{"compound": "copper", "space_group": "Fm-3m, No. 225", "system": "step running along the [011] direction on the (100) facet, vicinal model: unreconstructed (5 -1 1), single-height steps, terrace width = 6.3 Å", "method": "RPBE on rescaled PBEsol geometries", "remark": "the same calculation in r2SCAN+rVV10 missed its lab check", "step formation energy E_step per unit cell along the step [meV]": 127, "E_step per unit length [meV/Å]": 48.9}
{"compound": "clean (0001) surface of ruthenium", "system": "reaction NiCp2 → C10H9Ni* + H* (by C-H scission; NiCp2 = bis(cyclopentadienyl)nickel), 10 Pa gas pressure, 1.01 nm² cell", "method": "transition-state theory on optB88-vdW//r²SCAN+rVV10", "remark": "r2SCAN+rVV10 missed its lab check on sticking probabilities; crowded by its periodic images", "log10 of the backward rate constant (s⁻¹) at 250 °C": 6.9, "log10 of the reactive uptake coefficient at 250 °C": 0.0}
{"compound": "BaTiO3 (perovskite, 8 f.u. cell, 1 Si in place of Ti)", "system": "stress-free, space group Cm, pseudocubic axes a ≤ b ≤ c", "method": "PBEsol on r²SCAN+rVV10 geometries", "remark": "this method missed its lab check; functionals give different space groups", "optical relative permittivity parallel to a": 5.94, "optical dielectric constant along the b axis": 5.94, "ε_∞ along c": 5.33}
{"compound": "interstitial C at the asymmetric 31° grain boundary (-5 -3 4)/(-3 2 1) in θ-CuAl2", "system": "site ranked 31 of 95 from the most stable by a learned potential, 0.91 solute atoms per nm²", "method": "PBEsol", "remark": "not checked against measurements", "segregation energy relative to the most stable site in bulk CuAl2 (negative if bound) [eV]": 0.19}
{"compound": "surface reaction Al(C2H5)2(acac)(ads) → Al(C2H5)2(ads) + acac(ads) on Al/Rh-terminated RhAl(110)", "system": "acac: acetylacetonate", "method": "RPBE//rev-vdW-DF2", "remark": "this method puts whole depositions too far uphill", "reaction energy for separately adsorbed reactants and products [eV]": 0.44}
{"compound": "Ge(100)-(2×1):H with one H per dimer atom", "system": "Ge2H6 adsorbed, 1.28 nm² supercell", "method": "r²SCAN+rVV10", "minimum interatomic distance between Ge of the adsorbed molecule and H of the substrate surface [Å]": 2.89}
{"compound": "amorphous In-Ga-Zn oxide (In:Ga:Zn = 1:1:4)", "system": "O atom (bonded to 1 In and 3 Zn; 3.59 Å from the defect) at an O vacancy (charge +2; the missing O was bonded to 1 In and 3 Zn; nearest metals In at 2.0 Å, Zn at 2.4 Å, Zn at 2.4 Å, Zn at 2.5 Å and Zn at 3.1 Å)", "method": "r2SCAN", "remark": "such values missed their lab check; a learned potential made the glass; the sign means little, as η is near 1", "¹⁷O C_Q [MHz]": 2.32, "asymmetry η_Q of the quadrupole coupling tensor": 0.99}
{"compound": "clean (110) surface of tungsten", "system": "reaction Si2Cl6 → Si(SiCl3)Cl2* + Cl* at a full inhibitor layer of aniline (bound by aniline → C6H6N* + ½ H2; 2.0 per nm²), less one molecule per cell,, 10 Pa gas pressure, 1.48 nm² cell", "method": "transition-state theory on rev-vdW-DF2//r²SCAN+rVV10", "remark": "not checked against measurements; an upper limit; with estimated vibrations", "log10 of the reactive uptake coefficient at 400 °C": 0.0}
{"compound": "surface-hydroxylated m-HfO2(-111) (2.3 OH_t and 2.3 OH_br per nm²)", "system": "surface O atom (bonded to H and Hf, and to Si of the adsorbate; 0.2 Å above the adsorbate-free surface's top heavy atom) beside intact adsorbed Si(nPr)Cl3, adsorbate coverage of 0.76 per nm²", "method": "r²SCAN on r²SCAN+rVV10 geometries", "remark": "at best metastable, as a reacted form is lower", "Bader charge on O in the ground state [e]": -1.45, "Bader atomic charge q(O) in the core-hole final state, hole charge counted [e]": -0.92}
{"compound": "hydroxylated α-cristobalite SiO2(101) (single silanols, 4.9 OH/nm²)", "system": "surface O atom (bonded to Si, and to Sn of the adsorbate; 0.4 Å below the adsorbate-free surface's top heavy atom) beside the adsorbed product of the step O-Sn(NMe2)3* → O-SnH(NMe2)2* + MeN=CH2 (earlier: Sn(NMe2)4 binds at O-H and loses NMe2 as HNMe2), adsorbate coverage of 0.61 per nm²", "method": "PBEsol ΔSCF on r²SCAN+rVV10 geometries", "remark": "its lab check passed, but had no case like this; the product may have lower forms", "E_B(O 1s) (adsorbate-free surface E_vac = 0, calibrated to one experimental line) [eV]": 537.13, "O 1s core-level shift with respect to the substrate line [eV]": -0.81}
{"compound": "InMe3 adsorbed on bare Cu2O(111)", "system": "coverage 0.81 per nm², intact", "method": "HSE06-D3//r²SCAN+rVV10", "remark": "not checked against measurements; partly dissociated, with a bond stretched by over 18%; the surface is metastable, as it has a lower form", "ΔE_ads (negative means binding) [eV]": -2.30}
{"compound": "scandium trialuminide", "space_group": "Pm-3m, No. 221", "system": "Al self-interstitial", "method": "RPBE + defect scattering theory", "remark": "not checked against measurements", "Δρ_0/c in the dilute limit [μΩ cm per at.%]": 10.1}
{"compound": "iridium", "space_group": "Fm-3m, No. 225", "system": "bound vacancy–sulfur pair, exposed to H2S and H2 at 1 bar each, equilibrium vacancy population, compound formation suppressed", "method": "r²SCAN+rVV10 on rescaled r²SCAN geometries", "remark": "not checked against measurements", "log10 of the sulfur solubility (atoms per host atom) at 100 °C": -35.8, "log10 of the sulfur solubility (atoms per host atom) at 400 °C": -20.5, "log10 of the sulfur solubility (atoms per host atom) at 800 °C": -13.3}
{"compound": "cubic gallium(III) arsenide", "system": "Ga-site Ba, q = -1, Ba relaxed off-site, no electron–phonon scattering, defect density 1e20 cm⁻³, T = 300 K, relaxation time approximation", "method": "PBEsol (partly with r²SCAN force constants) + T-matrix and Boltzmann transport", "remark": "the same calculation in r2SCAN missed its lab check on dopants that give free carriers; the defect's scattering is probably a little low; from a small supercell, whose images affect the defect strongly; rough, as an atom is too loosely held to be harmonic", "frequency below which phonons carry 50% of the heat [THz]": 2.1, "mean free path below which phonons carry 50% of the heat [nm]": 45}
{"compound": "vacancy left by a missing Al atom in the Al-terminated (111) surface of C15 Al2Sc", "system": "most stable bulk-truncated termination", "method": "RPBE", "remark": "not checked against measurements", "effective formation energy (stoichiometric bulk reference, 300 °C) [eV]": 0.89}
{"compound": "one added water molecule (whole or as two hydroxyls) in amorphous Ga-Zn oxide (Ga:Zn = 5:1)", "system": "at a site beside a void where it rests at charge 0 as two hydroxyls, with O bonded to Ga at 1.90 Å, Ga at 1.93 Å, Zn at 2.18 Å, and O bonded to Ga at 1.89 Å", "method": "HISS", "remark": "a learned potential made the glass; not checked against measurements, and a related check on crystals missed; one site in one model; includes a lasting rearrangement of the glass", "E_2OH − E_molecule [eV]": -0.07}
{"compound": "vapor-phase conversion of Rh(CH2CHCH2)(CO)2 into RhH(CH2CHCH2)(SiHCl2)(CO)2 via SiH2Cl2 oxidative addition", "method": "PW6B95-D3(BJ)//ωB97X-D3(BJ)", "remark": "the same calculation in ωB97M-V missed its lab check on activation energies; part of the path wasn't followed, so the barrier may be higher; a lower saddle may exist", "activation enthalpy at 298 K relative to the separated reactants on the singlet surface [kJ/mol]": 8.3}
{"compound": "amorphous InGaZnO4 (cooled at 3 K/ps)", "system": "Ga atom (neighbours O at 1.81, 1.82, 1.88 and 1.92 Å; nearest metal Zn at 3.05 Å; 2.86 Å from the defect) at interstitial H (charge +1; as a hydroxyl; nearest metals Zn at 2.5 Å, In at 2.6 Å, Ga at 2.9 Å, Zn at 2.9 Å and Zn at 3.1 Å)", "method": "HSE06 ΔSCF on r²SCAN geometries", "remark": "not checked against measurements; a learned potential made the glass; includes a lasting rearrangement of the glass; without the cell's charged background, about 0.2 eV higher per unit of positive charge", "Ga 2p core-level shift (CLS) from the mean Ga binding energy in the pristine film [eV]": 0.09}
{"compound": "beta-trisilicon tetranitride", "space_group": "P63/m, No. 176", "system": "Si-site B next to Si-site B, charge -1, spin 1/2, about Cs symmetry, nucleus: N with 1 B at 1.59 Å and 2 Si at 1.73 Å, 2.65 Å from the atom with the most spin, mean of 2 alike", "method": "HSE06", "p-orbital spin population in the atom's PAW sphere [electrons]": 0.013}
{"compound": "SiMe3Cl adsorbed on TiN(111), with a full layer of O in the places of the next N", "system": "coverage 1.08 per nm², intact", "method": "RPA@PBEsol//r²SCAN+rVV10", "remark": "not checked against measurements; an idealized termination", "ΔE_ads (negative means binding) [eV]": -0.33}
{"compound": "H-covered Pd(111) at a coverage of 22.9 H atoms/nm², starting from the clean surface", "system": "reaction 1/2 H2(g) → H(surface), 0.79 nm² surface cell", "method": "rev-vdW-DF2//r²SCAN+rVV10", "remark": "r2SCAN+rVV10 missed its lab check; its electronic state is in doubt; r2SCAN+rVV10's magnetism here may be an artefact", "integral reaction energy at this coverage, averaged from zero coverage [eV]": -0.34, "average ΔE of reaction over the coverage range from 15.3 per nm² to the present coverage [eV]": -0.07}
{"compound": "Mg-Ru-Sn compound MgRuSn4", "space_group": "I4/mcm, No. 140", "system": "r2SCAN-relaxed structure", "method": "HSE06 + Boltzmann transport with a constant relaxation time", "remark": "the same calculation in r2SCAN missed its lab check on Hall coefficients for a constant mean free path; the mean Hall coefficient's sign depends on the scattering that is assumed; so anisotropic that a polycrystal's value can lie far from the mean", "weak-field ordinary Hall coefficient at 295 K with the magnetic field along the a axis [×10⁻¹⁰ m³/C]": 15.1, "ordinary Hall coefficient R_0 in the low-field limit (T = 295 K, H ∥ c, negative for electrons) [×10⁻¹⁰ m³/C]": 22.6, "orientationally averaged weak-field ordinary Hall coefficient at 295 K [×10⁻¹⁰ m³/C]": 17.6}
{"compound": "SiH4 adsorbed on Si-terminated ZrSi2(021) (axes c < a < b)", "method": "rev-vdW-DF2", "remark": "this method missed its lab check on binding energies", "adsorption free energy in the harmonic approximation at 200 °C and 10 Pa [eV]": 0.70, "adsorption free energy in the harmonic approximation at 300 °C and 10 Pa [eV]": 0.91, "adsorption free energy in the harmonic approximation at 400 °C and 10 Pa [eV]": 1.11}
{"compound": "R3m InGaZnO4 with 25% of the Zn atoms replaced by Lu (3.1×10²¹ cm⁻³)", "system": "gallium and zinc occupying different crystal layers, neutral dopant superlattice, r2SCAN cell parameters of the undoped host, SOC excluded", "method": "HSE06 on r²SCAN geometries", "remark": "this method missed its lab check", "optical band gap widening of the undoped host with the same number of electrons in the rigid-band model [eV]": 2.012, "optical mass for the same number of electrons added to the frozen bands of the undoped host [m_e]": 0.637, "unscreened plasma frequency ħω_p (rigid-band model of the undoped host, same electron density) [eV]": 2.58}
{"compound": "In2O3 (Ia-3) at a substitutional Sn doping level of 1.9×10²¹/cm³ (6.25% of In positions)", "system": "neutral dopant in a periodic supercell, site coordinated by 6 O, undoped r2SCAN lattice parameters, site symmetry -3, without SOC", "method": "r2SCAN", "remark": "not checked against measurements; another form is close in energy, and other methods may prefer it", "Fermi energy measured from the bottom of the conduction band in the dopant-free host with as many added electrons and a uniform neutralizing background [eV]": 1.702}
{"compound": "an isolated pair of neutral Cr and Kr atoms", "system": "lowest electronic state found", "method": "scalar-relativistic r²SCAN", "energy gap between the two lowest electronic configurations found at 0.7 Å [eV]": 0.26, "energy gap between the two lowest electronic configurations found at 0.8 Å [eV]": 0.16, "energy gap between the two lowest electronic configurations found at 0.9 Å [eV]": 0.31, "energy gap between the two lowest electronic configurations found at 1 Å [eV]": 0.10, "energy gap between the two lowest electronic configurations found at 1.1 Å [eV]": 0.16, "energy gap between the two lowest electronic configurations found at 1.2 Å [eV]": 0.99}
{"compound": "the gas-phase dissociative electron attachment e⁻ + Rh(NH2) → Rh⁻ + NH2", "method": "PBE0-D3(BJ)//ωB97X-D3(BJ)", "remark": "not checked against measurements; an atom's spin-orbit lowering may be too small", "thermodynamic energy threshold E_thr at 0 K [eV]": 1.59}
{"compound": "gas-phase pre-insertion complex of WO2Cl2 and SiF2 leading to WO2(SiClF2)Cl", "system": "spin-zero state", "method": "ωB97X-D3(BJ)", "entropy relative to the separated reactants at 298 K and 1 bar [J/(mol K)]": -166.3, "length of the extra tungsten-fluorine bond connecting the two reaction partners [Å]": 2.33, "W-F MBO (additional reactant–reactant bond)": 0.21, "length of the extra oxygen-silicon bond connecting the two reaction partners [Å]": 1.98, "O-Si MBO (additional reactant–reactant bond)": 0.53, "overall charge on the first reactant's atoms by Hirshfeld (stockholder) partitioning [e]": 0.12}
{"compound": "amorphous In-Ga-Zn oxide (In:Ga:Zn = 3:1:2)", "system": "Ga atom (bonded to 4 O; 3.25 Å from the defect) at an O vacancy (charge 0; the missing O was bonded to 1 In, 1 Ga and 2 Zn; nearest metals Ga at 1.7 Å, Zn at 1.8 Å, Zn at 1.9 Å, In at 2.6 Å and Ga at 3.3 Å)", "method": "r2SCAN", "remark": "such values missed their lab check; a learned potential made the glass", "NQCC C_Q for Ga-71 [MHz]": -11.1, "asymmetry η_Q of the quadrupole coupling tensor": 0.71}
{"compound": "aluminium nitride", "space_group": "P63mc, No. 186", "system": "titanium on an aluminum site at an I2-type (0001) stacking fault, q = +1", "method": "PBEsol on r²SCAN geometries", "remark": "not checked against measurements", "dopant segregation energy at the site closest to the fault plane, taken from the side of the polar fault with the lower dopant energy, negative values meaning segregation is favored [eV]": 0.327, "dopant segregation energy at the most favorable site near the fault, taken from the side of the polar fault with the lower dopant energy, negative values meaning segregation is favored [eV]": 0.020}
{"compound": "amorphous indium gallium zinc oxide with an atomic ratio of In:Ga:Zn = 10:1:1", "system": "O atom (bonded to 3 In and 1 Zn at 1.92 to 2.28 Å), defect-free, melt-quenched sample 1", "method": "r²SCAN with semicore states", "remark": "such values missed their lab check; a learned potential made the glass", "¹⁷O C_Q [MHz]": -2.64}
{"compound": "3C-SiC (space group F-43m) doped with 1.5×10²¹ cm⁻³ As occupying 3.12% of the C sites", "system": "neutral dopants on a regular lattice, r2SCAN cell of the dopant-free crystal", "method": "r2SCAN", "remark": "not checked against measurements", "average relative change in lattice parameter for an unconstrained cell [%]": 0.748, "Δa/a per unit doping concentration [Å^3]": 4.95, "computed band gap change due to dopant-induced lattice strain alone [eV]": 0.015}